Computed values

crystal	case	theory	remark	log10(k_max / s⁻¹) at 300 °C in 100 Pa N2, with k_max an upper bound on the rate constant
gas-phase reaction Rh(CH2CHCHCH2)Cp → RhCp + CH2CHCHCH2	-	a collision-limit estimate on ωB97M(2)//PBE0-D3(BJ) with Lindemann falloff	not checked against measurements; the products need a change of spin	-13.0
gas-phase reaction Al(CH3O)Cl2 → Al(HCHO)Cl2 + H	-	a collision-limit estimate on PBE0-D3(BJ) with Lindemann falloff	not checked against measurements	-17.4
gas-phase reaction Al(iPr-amd)I2 → Al(CH3)I2 + CH3CH(CH3)NCNCH(CH3)CH3	iPr-amd: N,N'-diisopropylacetamidinate	transition-state theory on ωB97M-V//PBE0-D3(BJ) with Lindemann falloff	this method missed its lab check on main-group rates; the saddle lies below the separated products; a bond opens before this saddle, over an unknown barrier	-10.1
gas-phase reaction Al(CH2CHCH2)I2 → Al(CH2CHCH2)I + I	-	a collision-limit estimate on ωB97M(2)//PBE0-D3(BJ) with Lindemann falloff	not checked against measurements	-13.9
gas-phase reaction MoOCl3 → MoOCl2 + Cl	-	a collision-limit estimate on PBE0-D3(BJ) with Lindemann falloff	not checked against measurements	-13.9
gas-phase reaction CH2ICHO → CH2CHO + I	-	a collision-limit estimate on r2SCAN-D4//PBE0-D3(BJ) with Lindemann falloff	not checked against measurements	-2.3
gas-phase reaction CH3CH(CH3)NCHCHO → CH3C(CH3)NCHCHO + H	-	a collision-limit estimate on ωB97M(2)//PBE0-D3(BJ) with Lindemann falloff	not checked against measurements	-13.0
gas-phase reaction Si(CH3)3(N(CH3)2) → Si(CH3)3(N(CH2)(CH3)) + H	-	a collision-limit estimate on ωB97M-V//PBE0-D3(BJ) with Lindemann falloff	not checked against measurements	-16.8
gas-phase reaction PtF3 → PtF2 + F	-	a collision-limit estimate on ωB97M-V//PBE0-D3(BJ) with Lindemann falloff	not checked against measurements; spin-orbit coupling is treated only roughly	-7.9
gas-phase reaction OCHNCO → HCO + NCO	-	a collision-limit estimate on ωB97M-V//PBE0-D3(BJ) with Lindemann falloff	not checked against measurements	-19.2
the gas-phase reaction Al(iPr-amd)(CH3)2 → Al(CH3CH(CH3)NC(CH3)NCHCH3)(CH3)2 + CH3	iPr-amd: N,N'-diisopropylacetamidinate	a collision-limit estimate on PBE0-D3(BJ) with Lindemann falloff	not checked against measurements	-8.3
the gas-phase reaction ZrCpCl3 → ZrCpCl2 + Cl	-	a collision-limit estimate on CCSD(T)//PBE0-D3(BJ) with Lindemann falloff	not checked against measurements	-24.8
gas-phase reaction CH3C(CH2)NC(CH3)NC(CH3)CH3 → CH3C(CH2)NCCH3 + CH3C(CH3)N	-	a collision-limit estimate on CCSD(T)//PBE0-D3(BJ) with Lindemann falloff	not checked against measurements	-9.8
gas-phase reaction NH2CH2CH2NH2 → CH2CH2NH2 + NH2	-	a collision-limit estimate on ωB97M-V//PBE0-D3(BJ) with Lindemann falloff	not checked against measurements	-14.0
gas-phase reaction Al(CH3CH(CH2)CH3)2(dmap) → Al(CH3CH(CH2)CH3)2 + dmap	dmap: 1-dimethylamino-2-propoxide	a collision-limit estimate on PBE0-D3(BJ) with Lindemann falloff	not checked against measurements	-27.3
gas-phase reaction AlH2(EtCp) → AlH(EtCp) + H	-	a collision-limit estimate on CCSD(T)//PBE0-D3(BJ) with Lindemann falloff	not checked against measurements	-14.0